Simulation summary

FSG dielectric (SiOF) with [F] = 7 at.% (Si36F8O68), reaction Si-F + HCl → Si-Cl + HF of one molecule with one Si-F bond, at one 1.58 Å bond picked as typical, with the attacked Si bonded to F at 1.58, O at 1.60, O at 1.60 and O at 1.62 Å, and the leaving F to 1 Si, at the transition state | r2SCAN+rVV10 (remark: the glass is a bond-switching model) | imaginary-mode wavenumber with the rest of the host held rigid 282 cm-1 | r(Si_attacked–F_leaving) 1.89 Å | d(Si–Cl) between the attacked atom and the Cl from the molecule 2.35 Å | Cl(molecule)–H(transferred) distance 1.61 Å | distance of the transferred hydrogen atom from the leaving fluorine atom 1.10 Å
methylated amorphous SiO2 (a model of SiOCH), with 2.8 Si-CH3 and 1.4 OH per nm², reaction C2H3O2* + H2O → AcOH + OH* at a full inhibitor layer of acetic acid (bound by AcOH + OH* → C2H3O2* + H2O; 0.7 per nm²), 1.45 nm² cell, gas at 10 Pa | transition-state theory on rev-vdW-DF2//r2SCAN+rVV10 (remark: r2SCAN+rVV10 missed its lab check on layers' densities and losses; one patch of a glass that a learned potential made; the slab may have a lower form) | log10 of the site-normalized net reaction rate in s⁻¹ at 150 °C, with competing channels neglected -0.5 | log10 of the site-normalized net reaction rate in s⁻¹ at 250 °C, with competing channels neglected -0.5 | log10 of the site-normalized net reaction rate in s⁻¹ at 350 °C, with competing channels neglected -0.4 | log10 of the site-normalized net reaction rate in s⁻¹ at 450 °C, with competing channels neglected -0.4
clean Al(100), recoil ejection of Al from the surface, kick 25° from the outward normal at a random open azimuth to the Al atom, which has 8 Al-Al bonds to the surface and is outermost, 1.27 nm² cell at 0 K | RPBE on r2SCAN geometries (remark: the same calculation in r2SCAN missed its lab check on differences between elements' cohesive energies) | E_removal (neutral Al to infinite separation, unrelaxed) 3.66 eV
TiO2 (rutile phase, 8-f.u. supercell, 1 Ti replaced with Zr), (110) film clamped to the lattice of RuO2, space group P1, the ideal rutile cell's axes a ≤ b, single domain at 0 K and fixed strain | r2SCAN+rVV10 with PBEsol's Born charges and ε∞ (remark: this method missed its lab check; functionals give different space groups; for one orientation of the dopants; seems to include a switch that may be irreversible; the cell is polar, so this may be a frozen ferroelectric's response; undoped rutile TiO2 comes out much too soft) | out-of-plane dielectric constant between fields of ±1 MV/cm 345 | induced OOP polarization at 1 MV/cm (dielectrically stiffer sense) 29.05 μC/cm² | stored energy density at an out-of-plane field of 1 MV/cm in the stiffer direction 12.45 J/cm³
t-ZrO2 (space group P42/nmc) with 3.12% Ca on cation sites, 1.56% compensating V_O and 1.56% uncompensated V_O, each per O site, stress-free, one quasi-random Zr31CaO62 cell | r2SCAN+rVV10 (remark: not checked against measurements) | average ion-clamped dielectric constant ε_∞ 5.26
gaseous As(SiH3)3⁺, doublet, cation of: tris(silyl)arsine | ωB97X-D3(BJ) | Hirshfeld partial charge on arsenic 0.16 e | Hirshfeld charge on each silyl ligand 0.28 e | net Hirshfeld spin population at the As site 0.77 | Hirshfeld spin population on each silyl ligand 0.08
gaseous SiF3(OEt), name: ethoxytrifluorosilane | binary-encounter-Bethe (BEB) theory on Hartree-Fock orbitals with an ωB97M-V threshold (remark: not checked against measurements) | 100 eV total electron ionisation (EI) cross-section 10.8 Å² | 200 eV total electron ionisation (EI) cross-section 9.54 Å² | 500 eV total electron ionisation (EI) cross-section 6.09 Å² | 1000 eV total electron ionisation (EI) cross-section 3.82 Å²
amorphous InGaZnO4 of low density (5.24 g/cm³), In atom (neighbours O at 2.08, 2.09, 2.21, 2.23, 2.29 and 2.56 Å; nearest metal Zn at 2.84 Å; 5.76 Å from the defect) at an O vacancy (charge +1; the missing O was bonded to 1 In, 1 Ga and 1 Zn; nearest metals In at 2.3 Å, Zn at 2.6 Å, Zn at 2.8 Å, Ga at 2.9 Å and In at 3.1 Å) | LAK on r2SCAN geometries (remark: not checked against measurements; a learned potential made the glass; it may ionize in a larger cell; the isotropic part lacks core polarization; this form is never the stable one in HSE06) | ¹¹⁵In hyperfine tensor average (A_xx + A_yy + A_zz)/3 66.1 MHz | ¹¹⁵In hyperfine coupling tensor principal component (smallest in magnitude) 65.6 MHz | ¹¹⁵In A-tensor principal value (middle by absolute value) 65.7 MHz | ¹¹⁵In A-tensor principal value (largest by absolute value) 66.9 MHz
amorphous AlF3, reaction Al* + F* + HI(g) → AlI* + HF(g) at a top Al atom (originally bonded to 5 F), 1.39 nm² cell | ωB97M-V//r2SCAN+rVV10 (remark: not checked against measurements; one site of one small amorphous model) | reaction energy of the ligand's uptake 0.46 eV
free-standing Hf0.5Zr0.5O2 slab (parent phase: polar orthorhombic Pca21, orientation: (111), cation layers: 5), polar axis c, Hf and Zr in alternate planes, with 4 × (O added as a peroxide) on each face per 45 Å² cell | r2SCAN+rVV10 (remark: not checked against measurements; the k-mesh can miss a band edge) | ionisation potential at the positive polar surface 6.59 eV | ionization potential (IP) of the negative polar face 7.69 eV | EA of the positively polarized surface 4.18 eV | P− surface electron affinity 5.28 eV | computed electronic band gap (counting any surface states) 2.4 eV
amorphous Si3N4 with 4.3×10¹⁴ cm⁻² NH2 and 4.3×10¹⁴ cm⁻² NH, reaction MoO2Br2 → MoO2Br2* (in which the surface's Si-N bond parts), 1.16 nm² cell | optB88-vdW//r2SCAN+rVV10 (remark: r2SCAN+rVV10 missed its lab check on barriers; its edge-sharing tetrahedra may be unusually reactive; one patch of a glass that a learned potential made; the slab has a lower form) | activation barrier relative to the adsorbed state 1.24 eV | saddle-point energy relative to the isolated reactants -0.28 eV
the reaction CH* + O* → OH* + C* on Rh(111) | optB88-vdW//rev-vdW-DF2 (remark: the same calculation in rev-vdW-DF2 missed its lab check) | activation barrier from reactants adsorbed at infinite separation 1.91 eV